First-principles data

crystal	space group	system	method	remark	result
protonolysis reaction GeH4(g) + CH3OH(g) → GeH3OCH3(g) + H2(g)	-	-	CCSD(T)//ωB97X-D3(BJ)	the same calculation in ωB97M-V missed its lab check on activation energies; its basis overbinds saddles with such heavy atoms, so the barrier is probably too low	activation enthalpy at 298 K (from separated reactants, singlet path) 181.8 kJ/mol
amorphous InGaZnO_x (In/Ga/Zn molar ratio 4/1/1)	-	Ga atom (bonded to 5 O; 3.86 Å from the defect) at interstitial H (charge +1; as a hydroxyl; nearest metals Zn at 2.5 Å, In at 2.6 Å, Ga at 2.6 Å, In at 2.7 Å and In at 3.0 Å)	DFT-r2SCAN	not checked against measurements; a learned potential made the glass; without the cell's charged background, about 0.2 eV higher per unit of positive charge; with the core hole its sign may differ	initial-state Ga 1s binding-energy shift (relative to its element's mean in the defect-free film) -0.17 eV; initial-state Ga 1s binding-energy shift (relative to the same atom without the defect) -0.15 eV
bare Cu(111) versus amorphous Si3N4 with 4.3 NH2 and 4.3 NH per nm²	-	initial uptake of tetrakis(tert-butoxo)hafnium after the inhibitor acetic acid (100 Pa; a layer with a one-molecule gap in each cell wherever it stays), precursor at 10 Pa	transition-state theory on r²SCAN+rVV10 (no better than guessing on published processes)	this method missed its lab check on sticking probabilities; first steps on ideal surfaces, not a film's selectivity; one patch of a glass that a learned potential made; the slab has a lower form; this approach missed its lab check on selectivity; uptake on Cu(111) is rough	log10 of the uptake rate on Cu(111) over that on Si3N4 (150 °C) 2.4; log10 of the uptake rate on Cu(111) over that on Si3N4 (250 °C) 2.4; log10 of the uptake rate on Cu(111) over that on Si3N4 (350 °C) 2.4
amorphous In-Ga-Zn oxide (In:Ga:Zn = 5:1:3)	-	In atom (bonded to 5 O at 2.10 to 2.21 Å), defect-free, quenched sample 2	LAK on r²SCAN geometries	such values missed their lab check, which had only other elements; a learned potential made the glass	quadrupole coupling C_Q of ¹¹⁵In -174 MHz
In2O3 (amorphous)	-	O atom (neighbours In at 2.08 Å (which has 5 O), In at 2.15 Å (5 O), In at 2.22 Å (5 O)), defect-free, quenched sample 3, 1 eV broadening, energy scale calibrated to ZnO's measured peak	LAK with a full core hole on r²SCAN geometries	such values missed their lab check; a learned potential made the glass	onset of the O K-edge absorption (where the cross-section reaches 0.25 Mb) 531.00 eV; centroid of the O K-edge absorption (over 528 to 548 eV) 538.03 eV; peak energy of the O K-edge absorption (1st of 3 peaks) 532.9 eV; peak energy of the O K-edge absorption (2nd of 3 peaks) 536.7 eV; peak energy of the O K-edge absorption (3rd of 3 peaks) 542.7 eV
rhombohedral Al5Mo	R-3c	antisite–interstitial pair (Mo_Al + Al_i), lowest such form found	PBEsol + dilute-defect thermodynamics with r²SCAN vibrations	not checked against measurements	log10 of the equilibrium concentration per lattice site at 400 °C (stoichiometric crystal) -41.3; log10 of the equilibrium concentration per lattice site at 400 °C (0.2 at.% excess Al) -45.0; log10 of the equilibrium concentration per lattice site at 400 °C (0.2 at.% excess Mo) -31.4
perovskite polymorph of SrZrO3	-	(001) film at -3% biaxial strain, space group P21/m, pseudocubic axes a ≤ b, single domain at 0 K and fixed strain	r²SCAN+rVV10 with PBEsol's Born charges and ε∞	not checked against measurements	mean static permittivity 37.0; static permittivity normal to the film 54.7; static permittivity along a 27.3; static permittivity along b 28.9; static permittivity along c 54.7
MoSi2	I4/mmm	free-standing 0.78 nm thick (001) film, 6 atomic layers, both faces Si-terminated and cut 1.29 Å above the next Mo layer, with 9.7 O atoms/nm² adsorbed in an ordered layer on the top face	PBEsol on rescaled r²SCAN geometries	partly reconstructed from the ideal cut	density of states at the Fermi level (per atom of the conductor) 0.357 states/(eV atom)